sapphire (Al₂O₃), Hf–vacancy complex (Hf_Al–V_O), charge 0, spin 1/2, about C1 symmetry, nucleus: O with 4 Al at 1.84 to 1.98 Å, 3.15 Å from the atom with the most spin; HSE06; isotropic ¹⁷O hyperfine coupling a: -23.6 MHz; axial ¹⁷O hyperfine coupling b (A∥ = a + 2b): -3.40 MHz; quadrupole coupling eQVzz/h of ¹⁷O: 2.13 MHz; field-gradient asymmetry η: 0.61; net spin on the atom (in its Voronoi cell): 0.029 electrons; net s spin on the atom (in its PAW sphere): 0.003 electrons
HfZrO4 [Pc], Sr on Hf's site next to Ti on Hf's site, polar orthorhombic phase, Hf and Zr in alternate (001) planes, charge -1, spin 1/2, about C1 symmetry, nucleus: Ti with 6 O at 1.77 to 2.22 Å, part of the defect, 3.87 Å from the atom with the most spin; PBEsol on HSE06 geometries (remark: transition-metal guests' couplings missed their lab check; this charge is never the stable one); isotropic ⁴⁷Ti hyperfine coupling a: 0.02 MHz; axial ⁴⁷Ti hyperfine coupling b (A∥ = a + 2b): -0.04 MHz